DFT results

| compound | space group | case | theory | remark | result | expt. |
|---|---|---|---|---|---|---|
| (110) CdSbO2Cl surface | No. 11 | film 6.6 angstroms in thickness | r2SCAN+rVV10 | - | computed minimum direct band gap 3.138 eV | - |
| Mg2VI6 | No. 12 | - | LDA | - | conduction-band effective mass 1.38 m_e | - |
| AlB2-type vanadium diboride | No. 191 | - | HSEsol | - | electronic density of states near the Fermi level (within about 0.4 eV) 0.284 states/eV per atom | - |
| BiTe2Br4 | P-1 | sheet, 2 layers | r2SCAN+D3(BJ) | - | energy of cleavage 0.29 J m⁻² | - |
| Ga3AlN2As2 | No. 6 | neutral Li interstitial defect, 32-site supercell, all Δμ = 0 relative to the elemental phases | r2SCAN+D3(BJ)-ATM | doubtful: it includes the strain energy of another functional's geometry | formation energy E_f -0.84 eV | - |
| Ni5GeAs2 | No. 71 | - | r2SCAN | - | electronic density of states near the Fermi level (within about 0.2 eV) 0.641 states/eV per atom | - |
| (11-20) Zr4C3P surface | No. 166 | film 5.1 angstroms in thickness | r2SCAN | - | avg. NN distance rNN 2.312 angstrom; height difference between the highest and lowest nuclei in the film 4.223 angstrom; min. internuclear distance 2.206 angstrom | - |
| (11-20) Zr4Sn2CN surface | No. 164 | film 6.6 angstroms in thickness | r2SCAN | - | WF 3.48 eV | - |
| (100) In2GaTe2Se surface | No. 44 | film 8.4 angstroms in thickness | PBEsol | - | electronic density of states near the Fermi level (within about 0.2 eV) 0.424 states/eV per atom | - |
| HfCu8In3 | No. 8 | Zn substitutional on In (next to 12 Cu, 3 Hf and 1 In), 1-in-9 replacement | HSE06 | - | ΔE_sub 0.02 eV | - |
| (010) AgSbSe surface | No. 62 | film 4.3 angstroms in thickness | HSE06 | - | EA 4.49 eV | - |
| Mg2ZrRh | No. 12 | neutral vacant Rh site, 32-site supercell, all Δμ = 0 relative to the elemental phases | PBEsol | - | formation energy E_f 2.35 eV | - |
| Pt2Ag3 | No. 166 | - | HSE06 | - | computed band-gap energy 0.00 eV | - |
| (010) Rh6CuAl5 surface | No. 65 | film 6.3 angstroms in thickness | SOGGA | - | WF 4.88 eV | - |
| Ca3Al3Si2NbO14 | P321 | Ge substituting for Al, 1 in 6 | optB88-vdW | - | computed maximum gap around the Fermi energy 3.763 eV; computed HOMO-LUMO gap 0.000 eV | - |
| RbScHgBr6 | No. 149 | - | PET-OMAD-S (machine-learned potential) | - | VRH shear modulus G 3.40 GPa; Hill-averaged Young's modulus 9.30 GPa; c11 25.08 GPa; c12 15.09 GPa; c13 10.48 GPa; c33 8.93 GPa | - |
| Zn2SiO5 | No. 44 | Ga substitutional on Si, 1-in-4 replacement | r2SCAN+D4 | - | ΔE_sub 5.30 eV | - |
| (010) In3Al2P5 surface | No. 8 | film 4.0 angstroms in thickness | HSEsol | doubtful: it includes the strain energy of another functional's geometry | surface energy 0.69 J m⁻² | - |
| (11-20) BeCdSSe surface | No. 156 | film 9.5 angstroms in thickness | HSE06 | - | computed band-gap energy 2.69 eV | - |
| (110) TaAu4 surface | No. 139 | film 8.2 angstroms in thickness | r2SCAN | - | electronic density of states near the Fermi level (within about 0.2 eV) 0.559 states/eV per atom | - |
| (100) PdCu3 surface | No. 139 | film 5.5 angstroms in thickness | HISS+SOC | - | computed band-gap energy 0.00 eV | bulk PdCu3 (Fm-3m): band gap = 0 eV (a metal, no gap) |
| (001) Nb2Mo surface | No. 139 | film 19.4 angstroms in thickness | HSE06 | doubtful: it includes the strain energy of another functional's geometry | surface energy 2.65 J m⁻² | - |
| (11-20) Hg2Zn3Se3Te2 surface | No. 160 | film 4.2 angstroms in thickness | HSE12 | - | computed band-gap energy 2.86 eV | - |
| Pt2AuTe3 | P-3m1 | - | HSE06 | doubtful: it includes the strain energy of another functional's geometry | ΔEf -0.35 eV atom⁻¹ | - |
| Nb8Ni | I4/mmm | - | r2SCAN | - | electronic density of states near the Fermi level (within about 0.2 eV) 0.940 states/eV per atom | - |
| Sr2VNbO6 | No. 12 | La substitutional on Sr, 1-in-6 replacement | PBEsol | - | ΔE_sub -0.39 eV | - |
| (001) CsHg2GaTe4 surface | No. 23 | film 4.7 angstroms in thickness | HSE06 | - | avg. NN distance rNN 2.817 angstrom; height difference between the highest and lowest nuclei in the film 3.274 angstrom; min. internuclear distance 2.650 angstrom | - |
| Zr2Co12Si7 | No. 174 | In substitutional on Si (site 1 of 3), 1-in-14 replacement | r2SCAN | doubtful: the moment doesn't fit the electron count, so bands are partly filled on this k-mesh | net spin magnetisation per cell 8.274 Bohr magnetons; max. atomic spin moment ms 1.196 Bohr magnetons | - |
| RbCrCl3 | No. 2 | neutral vacant Cr site (4-fold site), simulation box of 30 atoms | PBEsol | not the ground state; doubtful: it relaxed to a cell whose proportions differ from the given one's by over 8% | net spin magnetisation per cell 18 Bohr magnetons; max. atomic spin moment ms 3.446 Bohr magnetons | - |
| (10-11) ilmenite-type sodium manganese trichloride surface | - | film 5.4 angstroms in thickness | HSE06 | - | computed band-gap energy 4.85 eV | - |
| KZnP | - | (11-20) film, about 10 Å thick (on the ordered crystal's own axes) | HISS | - | computed band-gap energy 2.03 eV | - |
| Cd2SiF8 | No. 12 | - | HLE17 | - | conduction-band effective mass 0.61 m_e | - |